{"formula": "HCOO on the (0001) face of ruthenium precovered by 1,3-cyclohexadiene at 1.9 per nm²", "case": "1.59 nm² cell, chd: 1,3-cyclohexadiene", "xc": "r2SCAN+rVV10//rev-vdW-DF2", "remark": "the same calculation in rev-vdW-DF2 missed its lab check on clean surfaces", "formation energy taking H₂O(g), CH₄(g) and H₂(g) as reference states [eV]": 0.62}
{"formula": "NiH(tmeda)Cl adsorbed on Al-terminated NiAl(100)", "case": "tmeda: tetramethylethylenediamine", "xc": "optB88-vdW//rev-vdW-DF2", "remark": "the same calculation in rev-vdW-DF2 missed its lab check", "formation energy with Ni(s), CH₄(g), NH₃(g), HCl(g) and H₂(g) as reference species [eV]": 0.75}
{"formula": "Si on C's site near the interface of nitrided SiO2 on the polar faces of 4H-SiC", "case": "0.7 Å into the 4H-SiC from interface 1, the Si face, (0001), of 4H-SiC against nitrided SiO2, at a site bonded to 4 Si, Fermi level at the VBM of 4H-SiC, against Si and graphite", "xc": "r²SCAN", "remark": "one site in one model; includes a wider rearrangement of the stack; its rebonding leaves an atom further out short of a bond; not checked against measurements", "formation energy (q = +3) [eV]": 3.54}
{"formula": "SiHI₂ adsorbate on tetragonal MoSi₂(112) (Si termination) precovered with C₆H₆ at 1.8 nm⁻²", "case": "1.65 nm² cell", "xc": "r2SCAN+rVV10//rev-vdW-DF2", "remark": "the same calculation in rev-vdW-DF2 missed its lab check on clean surfaces", "formation energy taking HI(g), SiH₄(g) and H₂(g) as reference states [eV]": -2.63}
{"formula": "SiH₃SiHSiH₃ adsorbed on Si-terminated MnP-type RhSi(011) (axes b < a < c) precovered with 12.6 Si per nm²", "case": "1.58 nm² cell", "xc": "optB88-vdW//rev-vdW-DF2", "remark": "the same calculation in rev-vdW-DF2 missed its lab check on clean surfaces; the search may have missed a lower arrangement of the layer", "formation energy (reference species: SiH₄(g), H₂(g)) [eV]": -0.93}
{"formula": "O vacancy with one H inside, in amorphous InSnO (cation ratio In:Sn = 1:1)", "case": "mean over sites, Fermi level at the conduction band minimum, against ½O2 and ½H2", "xc": "HSE06 (relaxed in HSE06)", "remark": "a learned potential made the glass; not checked against measurements; some of its traps are shallow in r2SCAN, and may ionise in a larger cell; at some sites another trap is over 1 eV lower", "defect formation energy, q = -1 [eV]": 4.48}
{"formula": "Ru(CH₃)Cl₃(ads) on RuAl(110) with Al/Ru termination", "xc": "r2SCAN+rVV10//rev-vdW-DF2", "remark": "the same calculation in rev-vdW-DF2 missed its lab check; the slab's lower magnetic state isn't used", "E_f (vs. Ru(s), CH₄(g), HCl(g), H₂(g)) [eV]": -2.85}
{"formula": "germanium vacancy close to the Ge(001)/HfO₂ interface", "case": "0.5 Å into the Ge from interface 1, the upper (001) face of Ge against HfO2, at a site bonded to 2 Ge + 2 O, Fermi level at the VBM of Ge, against Ge", "xc": "HSE", "remark": "one site in one model; includes a wider rearrangement of the stack; not converged with the cell's size; not checked against measurements", "formation energy (q = -2) [eV]": 1.93, "formation energy (q = -3) [eV]": 2.78, "formation energy (q = -4) [eV]": 3.81}
{"formula": "V_As defect in the vicinity of the interface between HfO₂ and the In-terminated (001) surface of InAs", "case": "1.9 Å into the InAs from interface 1, the upper cation-terminated (001) face of InAs against HfO2, at a site bonded to 4 In, Fermi level at the VBM of InAs, against grey As", "xc": "HSE", "remark": "one site in one model; not checked against measurements", "formation energy (q = +3) [eV]": 1.70, "formation energy (q = +2) [eV]": 2.02, "formation energy (q = 0) [eV]": 2.82, "formation energy (q = -4) [eV]": 7.41}
{"formula": "a-In-Si-O (In:Si = 5:1) containing an H_i defect", "case": "mean over 8 sites with 1 In around the site, Fermi level at the conduction band minimum, against ½H2", "xc": "HSE", "remark": "a learned potential made the glass; not checked against measurements", "formation energy of the defect with charge -1 (non-hydride configurations excluded at charge -1) [eV]": 1.24}
{"formula": "H adatom on Si-terminated IrSi(011) (b < a < c setting) with 5.1 OH nm⁻² preadsorbed", "case": "1.57 nm² cell", "xc": "r2SCAN+rVV10//rev-vdW-DF2", "remark": "the same calculation in rev-vdW-DF2 missed its lab check on clean surfaces", "energy of formation from H₂(g) [eV]": -0.76, "E_ads − E_ads(clean surface), positive if weaker [eV]": -0.23}
{"formula": "Pt(CH3)(cod) adsorbed on Pt(111)", "case": "cod: 1,5-cyclooctadiene", "xc": "optB88-vdW//rev-vdW-DF2", "remark": "the same calculation in rev-vdW-DF2 missed its lab check", "energy of formation from Pt(s), CH₄(g) and H₂(g) [eV]": 6.93}
{"formula": "MeCp adsorbed on Hf/N-terminated HfN(100)", "xc": "r2SCAN+rVV10//rev-vdW-DF2", "remark": "the same calculation in rev-vdW-DF2 missed its lab check", "formation energy (reference species: CH₄(g), H₂(g)) [eV]": 5.04}
{"formula": "SiH3SiHSiH3 adsorbed on Si-terminated Mo3Si(110) precovered with 3.7 N(CH3)2 per nm²", "case": "1.35 nm² cell", "xc": "optB88-vdW//rev-vdW-DF2", "remark": "the same calculation in rev-vdW-DF2 missed its lab check on clean surfaces; the layer rearranges into a higher form than its reference, and a lower one may exist; an adsorbate has partly split; the search may have missed a lower arrangement of the layer", "formation energy (reference species: SiH₄(g), H₂(g)) [eV]": -1.65, "E_ads − E_ads(clean surface), positive if weaker [eV]": 0.18}
{"formula": "CH₂CH₂I adsorbed on Mo(110) with a precoverage of 10.7 CO nm⁻²", "case": "1.12 nm² cell", "xc": "r2SCAN+rVV10//rev-vdW-DF2", "remark": "the same calculation in rev-vdW-DF2 missed its lab check on clean surfaces", "formation energy taking CH₄(g), HI(g) and H₂(g) as reference states [eV]": 2.02}
{"formula": "CH₃O adsorbed on Al/Cu-terminated η2-CuAl(001) (axes b < c < a)", "xc": "rev-vdW-DF2", "remark": "this method missed its lab check", "formation energy taking CH₄(g), H₂O(g) and H₂(g) as reference states [eV]": -0.40}
{"formula": "Ni(tmeda)(CH3)Cl adsorbed on Al-terminated Ni2Al3(10-11)", "case": "tmeda: tetramethylethylenediamine", "xc": "optB88-vdW//rev-vdW-DF2", "remark": "the same calculation in rev-vdW-DF2 missed its lab check; a bond is so stretched that an adsorbate may be little more than its pieces", "formation energy with Ni(s), CH₄(g), NH₃(g), HCl(g) and H₂(g) as reference species [eV]": 1.99}
{"formula": "In_Hf defect near the interface between amorphous HfO₂ and the amorphous InGa₃Zn₂O₈ beneath it", "case": "0.4 Å into the amorphous HfO2 from interface 1, at a site bonded to 6 O, Fermi level at the VBM of amorphous InGa3Zn2O8, against tetragonal In and hcp Hf", "xc": "r²SCAN", "remark": "one site in one model; not converged with the cell's size; not checked against measurements", "formation energy (q = +1) [eV]": 6.30}
{"formula": "SiH3SiH2SiH2 adsorbed on Co/Si-terminated CoSi(100) precovered with 0.6 iPr-dad per nm²", "case": "1.56 nm² cell, iPr-dad: 1,4-diisopropyl-1,4-diazabutadiene", "xc": "r2SCAN+rVV10//rev-vdW-DF2", "remark": "the same calculation in rev-vdW-DF2 missed its lab check on clean surfaces; an adsorbed state may be short-lived; the slab's lower magnetic state isn't used", "formation energy (reference species: SiH₄(g), H₂(g)) [eV]": -4.03}
{"formula": "C_i near the a-HfO₂/a-InGaZn₄O₇ interface", "case": "1.7 Å into the amorphous InGaZn4O7 from interface 2, bonded to 3 O at charge +4, bonded to 2 O + 1 Zn at charge +2, Fermi level at the VBM of amorphous InGaZn4O7, against graphite", "xc": "r²SCAN", "remark": "one site in one model; not converged with the cell's size; not checked against measurements", "formation energy (q = +4) [eV]": -6.03}
{"formula": "F interstitial in amorphous In-Ga-Zn-O (In:Ga:Zn = 1:1:2)", "case": "at a site where it rests at charge -1 as a fluoride ion, with F bonded to Zn at 1.95 Å, Ga at 2.00 Å, Zn at 2.47 Å, Fermi level at the conduction band minimum, against ½F2", "xc": "HSE", "remark": "a learned potential made the glass; not checked against measurements; one site in one model", "defect formation energy, q = -1 [eV]": -2.89}
{"formula": "H/Al₃Ti(110) (adatom, Al-terminated surface, preadsorbed CH₃ at 8.6 nm⁻²)", "case": "1.4 nm² cell", "xc": "optB88-vdW//rev-vdW-DF2", "remark": "the same calculation in rev-vdW-DF2 missed its lab check on clean surfaces; the surface itself rearranges; the layer rearranges into a lower form than its reference; the layer is metastable", "energy of formation from H₂(g) [eV]": -0.26, "E_ads − E_ads(clean surface), positive if weaker [eV]": -0.12}
{"formula": "interstitial Ag near the interface of amorphous Al2O3 on amorphous InGaZn4O7", "case": "0.1 Å into the amorphous InGaZn4O7 from interface 1, bonded to 4 O at charge +3, bonded to 4 O + 1 Zn at charge +1, Fermi level at the VBM of amorphous InGaZn4O7, against fcc Ag", "xc": "HSE", "remark": "one site in one model; includes a wider rearrangement of the stack; the defect moves or rebonds away from this site; a hybrid's energy for a metal is a doubtful reference; not checked against measurements", "formation energy (q = +1) [eV]": -0.31}
{"formula": "SiF₂CH₃(ads) on CoSi₂(110) with Co/Si termination", "xc": "optB88-vdW//rev-vdW-DF2", "remark": "the same calculation in rev-vdW-DF2 missed its lab check", "formation energy ΔEf with respect to gaseous CH₄, SiH₄, HF and H₂ [eV]": -3.25}